transition-state theory on rev-vdW-DF2//r2SCAN+rVV10 (no better than guessing on published processes) predicts that the initial uptake of HfCl4 after the inhibitor dichlorodimethylsilane (100 Pa; a layer with a one-molecule gap in each cell wherever it stays) on bare W(110) versus amorphous SiO2 with 4.1 OH per nm² (precursor at 10 Pa) (remark: this method missed its lab check on sticking probabilities; first steps on ideal surfaces, not a film's selectivity; one patch of a glass that a learned potential made; the slab has a lower form; this approach missed its lab check on selectivity; uptake on W(110) may be too high) has a log10 of the uptake rate ratio of W(110) to SiO$_2$ at 150 °C of 0.1, a log10 of the uptake rate ratio of W(110) to SiO$_2$ at 250 °C of 0.4 and a log10 of the uptake rate ratio of W(110) to SiO$_2$ at 350 °C of 1.0.